1. tetragonal HgAg2SiTe4 (space group I-42m): PBEsol lowest optical phonon at the zone centre (negative if imaginary) 22.71 cm⁻¹, mean lattice thermal conductivity at 300 K 1.075 W/(m K), lattice thermal conductivity across the c axis at 300 K 1.121 W/(m K), lattice thermal conductivity along the c axis at 300 K 0.983 W/(m K), mean lattice thermal conductivity at 300 K with a single isotope of each element 1.084 W/(m K)
2. Si3GeC6 (space group Cm): PET-MAD-S 1.6 (machine-learned potential) lowest optical phonon at the zone centre (negative if imaginary) 183.1 cm⁻¹
3. monoclinic TlLiCd3O4 (space group Cm), lattice fixed to that of CsLiCd3O4: r2SCAN lowest optical phonon at the zone centre (negative if imaginary) -37.35 cm⁻¹
4. tetragonal ScAu4 (space group I4/m), +2.4% [110] uniaxial strain: PBEsol lowest optical phonon at the zone centre (negative if imaginary) 75.75 cm⁻¹
5. La2NiZn (space group Amm2): r2SCAN lowest optical phonon at the zone centre (negative if imaginary) 50.32 cm⁻¹
6. MgCdPt2O6 (space group R3): PBEsol lowest optical phonon at the zone centre (negative if imaginary) 107.1 cm⁻¹
7. rhombohedral Ag2HfWO6 (space group R-3), lattice fixed to that of Na2HfWO6: r2SCAN lowest optical phonon at the zone centre (negative if imaginary) 77.29 cm⁻¹, mean electronic relative permittivity 6.205, long-wavelength refractive index (mean over directions) 2.491, birefringence (extraordinary less ordinary index) -0.028
8. orthorhombic Mg2GaSi (space group Amm2): r2SCAN lowest optical phonon at the zone centre (negative if imaginary) 134.1 cm⁻¹
9. monoclinic Al3PAsSb (space group Cm): PBEsol lowest optical phonon at the zone centre (negative if imaginary) 46.04 cm⁻¹
10. tetragonal aluminum monoxycarbide (Al2CO) (space group P-4m2): MACE-MPA-0 (machine-learned potential) lowest optical phonon at the zone centre (negative if imaginary) 282.0 cm⁻¹
11. Li2Ga2Se3Te (space group C2): HSE06 lowest optical phonon at the zone centre (negative if imaginary) 67.87 cm⁻¹
12. rhombohedral InAl4PSb4 (space group R3m): MACE-MPA-0 (machine-learned potential) lowest optical phonon at the zone centre (negative if imaginary) 31.06 cm⁻¹